DFT results

formula; space group; case; method; result
orthorhombic Hf3Zr3Ta2N2; Fmmm, No. 69; at the lattice parameters of Zr3Ti3Ta2N2; HISS; mean density of states in a window of roughly ±0.2 eV centred on E_F 0.427 states/eV per atom
CsHBr2; I4/mcm; +1.5% shear strain between [110] and [001]; HSE06; electron band mass 0.37 m_e
rhombohedral vanadium disulfide; R3m, No. 160; at p = 0.5 GPa; rev-vdW-DF2; magnetization M 0.22 μB per atom
orthorhombic K4Cu2AsSb; Amm2, No. 38; -; DD-RSH-CAM; calculated E_gap 1.95 eV
BaIrF6; R-3m; -; vdW-DF; calculated E_gap 0.00 eV
La2Mo2C3; C2/m; -; PET-MAD-S 1.6 (machine-learned potential); mean atomic volume 16.6 Å³ per atom
RbMgCrF6; P312; -; r2SCAN; mean atomic volume 15.9 Å³ per atom
monoclinic SrCaPd2In4Si2; C2, No. 5; -; HSEsol; mean density of states in a window of roughly ±0.2 eV centred on E_F 0.216 states/eV per atom